Formula  Space group  System  Functional  Remark  Result
Ni3Co3FeMn  Cccm, No. 66  biaxially strained by +2% in the (001) plane  BEEF-vdW  -  density of states within about 0.4 eV of the Fermi level 1.090 states/eV per atom; spin polarisation near the Fermi level -38.41 %; largest spin moment on one atom 3.199 μB
NiCo3Rh8Mo4  Cm, No. 8  biaxially strained by +2% in the (010) plane  DFT-PBEsol  -  density of states within about 0.4 eV of the Fermi level 0.842 states/eV per atom; spin polarisation near the Fermi level -4.51 %; largest spin moment on one atom 0.749 μB; energy relative to the unstrained cell 16.13 meV/atom; mean in-plane stress, positive in tension 9.483 GPa
CoSeS  Pmn21, No. 31  antiferromagnetic order between adjacent (110) planes  DFT-r2SCAN  -  density of states within about 0.4 eV of the Fermi level 0.517 states/eV per atom; largest spin moment on one atom 0.862 μB
Ag10Mn  C2/m, No. 12  -  DFT-PBEsol  -  density of states within about 0.4 eV of the Fermi level 0.312 states/eV per atom; spin polarisation near the Fermi level -14.93 %; largest spin moment on one atom 3.948 μB
MoAs  Cmcm  on the lattice of NbAs  DFT-HSE06  -  density of states within about 0.4 eV of the Fermi level 0.516 states/eV per atom
TlInSn2Bi2  Pm  -  DFT-PBEsol  doubtful  density of states within about 0.4 eV of the Fermi level 0.482 states/eV per atom
Ru2MnMg  R-3m, No. 166  biaxially strained by +1.5% in the (0001) plane  DFT-PBEsol  -  density of states within about 0.4 eV of the Fermi level 1.116 states/eV per atom; largest spin moment on one atom 2.430 μB; energy relative to the unstrained cell 6.792 meV/atom; mean in-plane stress, positive in tension 5.382 GPa
Ag9Cr2Ti  P4/mmm, No. 123  -  DFT-HSE06  -  density of states within about 0.4 eV of the Fermi level 0.298 states/eV per atom; spin polarisation near the Fermi level -8.51 %; largest spin moment on one atom 4.306 μB
PtNi3Pd8  P1, No. 1  +1.6% uniaxial strain parallel to [100]  optPBE-vdW  -  density of states within about 0.4 eV of the Fermi level 1.595 states/eV per atom; spin polarisation near the Fermi level -39.81 %; largest spin moment on one atom 0.881 μB
WAlInS6  P-31c, No. 163  -  mBEEF  -  density of states within about 0.4 eV of the Fermi level 0.214 states/eV per atom
Zr3Ta5N6  C2/m  -  DFT-PBEsol  -  density of states within about 0.4 eV of the Fermi level 0.439 states/eV per atom; shear modulus (Hill average) 130.8 GPa; Young's modulus (Hill average) 339.8 GPa; Poisson's ratio (Hill average) 0.299; longitudinal speed of sound in a polycrystal 6.109 km/s; transverse speed of sound in a polycrystal 3.273 km/s
CoN  Fm-3m, No. 225  -  DFT-HSE06  -  density of states within about 0.4 eV of the Fermi level 0.123 states/eV per atom
SnZnCu2S4  Ama2, No. 40  +0.8% uniaxial strain parallel to [100]  DFT-HSE06  -  density of states within about 0.4 eV of the Fermi level 0.116 states/eV per atom
Al3Mn4Hf2  P-3m1, No. 164  FM spin arrangement  PBEsol+SOC  -  density of states within about 0.4 eV of the Fermi level 0.759 states/eV per atom; largest spin moment on one atom 1.404 μB; largest orbital moment on one atom, in size 0.023 μB
MoNb2Ta2P5  P-6m2, No. 187  -2.25% strain along the [11-20] axis, no transverse cell relaxation  DFT-r2SCAN  -  density of states within about 0.4 eV of the Fermi level 0.279 states/eV per atom; energy relative to the unstrained cell 8.175 meV/atom; uniaxial stress, positive in tension -7.454 GPa
Al4Cu2NiRh  Amm2, No. 38  -  DFT-PBEsol  -  density of states within about 0.4 eV of the Fermi level 0.302 states/eV per atom
MoReS2Te2  Cm  -  DFT-r2SCAN  -  density of states within about 0.4 eV of the Fermi level 0.234 states/eV per atom
V6Ta4GeSi  P-3m1, No. 164  biaxially strained by +2% in the (0001) plane  WC  -  density of states within about 0.4 eV of the Fermi level 1.133 states/eV per atom
Al3CuLiNiZr3  P-62c, No. 190  under an applied pressure of 3 GPa  DFT-PBEsol  -  density of states within about 0.4 eV of the Fermi level 0.637 states/eV per atom
Ta2VTiHfC5  Pm, No. 6  biaxially strained by +2.4% in the (001) plane  DFT-r2SCAN  -  density of states within about 0.4 eV of the Fermi level 0.317 states/eV per atom; energy relative to the unstrained cell 22.12 meV/atom; mean in-plane stress, positive in tension 13.18 GPa
NiV5  P63/mmc, No. 194  -  AM05  -  density of states within about 0.4 eV of the Fermi level 1.196 states/eV per atom
NiAgF4  P21/c, No. 14  moments aligned in the same direction  DFT-r2SCAN  -  density of states within about 0.4 eV of the Fermi level 0.316 states/eV per atom; spin polarisation near the Fermi level 60.45 %; largest spin moment on one atom 1.436 μB
BeZrIrAl  P-43m  -  r2SCAN-L  -  density of states within about 0.4 eV of the Fermi level 0.512 states/eV per atom
Hf3ZrSb2As2  P3m1  -  DFT-HSE06  -  density of states within about 0.4 eV of the Fermi level 0.222 states/eV per atom
Ni2PdMn3Fe6  P4/mmm, No. 123  with the lattice vectors of Fe6Pt3PdNi2  DFT-PBEsol  -  density of states within about 0.4 eV of the Fermi level 1.093 states/eV per atom; spin polarisation near the Fermi level -18.63 %; largest spin moment on one atom 3.098 μB
RuUB4  Cmmm, No. 65  +3% strain along the [001] axis, no transverse cell relaxation  MS-B86bl  -  density of states within about 0.4 eV of the Fermi level 0.968 states/eV per atom; energy relative to the unstrained cell 11.91 meV/atom; uniaxial stress, positive in tension 12.45 GPa
Ba6Zn2HgIn3  Immm  +4.5% shear strain between [010] and [100]  DFT-HSE06  -  density of states within about 0.4 eV of the Fermi level 0.678 states/eV per atom; energy relative to the unstrained cell 4.410 meV/atom; shear stress 0.850 GPa
VMo4STe9  Cm, No. 8  -  r2SCAN+rVV10  -  density of states within about 0.4 eV of the Fermi level 0.370 states/eV per atom
Fe3SnSe2  P63/mmc  on the lattice of Fe3SnTe2  DFT (LDA)  -  density of states within about 0.4 eV of the Fermi level 0.773 states/eV per atom; spin polarisation near the Fermi level -19.58 %; largest spin moment on one atom 2.554 μB; magnetocrystalline anisotropy (positive for an easy axis) 0.080 meV/atom; magnetocrystalline anisotropy per volume (positive for an easy axis) 0.656 MJ/m³; orbital moment of the most magnetic element 0.063 μB
MoW2SiC4  P3m1, No. 156  P3m1 ordering, 10% unlike pairs  optB88-vdW  -  density of states within about 0.4 eV of the Fermi level 0.527 states/eV per atom
W2Mn3Au  P63/mmc  -  DFT-HSE06  -  density of states within about 0.4 eV of the Fermi level 0.472 states/eV per atom; spin polarisation near the Fermi level 20.95 %; largest spin moment on one atom 3.931 μB
Ir4CrV3Mn8  Pm-3m, No. 221  -  DFT-r2SCAN  doubtful  density of states within about 0.4 eV of the Fermi level 0.470 states/eV per atom; spin polarisation near the Fermi level 33.12 %; largest spin moment on one atom 3.493 μB